Simulation summary

*Ru(PF₂) → *Ru + *PF₂ on Ru(0001) | optB88-vdW//rev-vdW-DF2 (remark: this method puts whole depositions too far uphill) | ΔrE for separately adsorbed species -0.13 eV
MoO(OH)Cl₂* dissociation into MoOCl₂* and OH* on Mo(111) | rev-vdW-DF2 (remark: this method puts whole depositions too far uphill) | ΔrE for separately adsorbed species -0.08 eV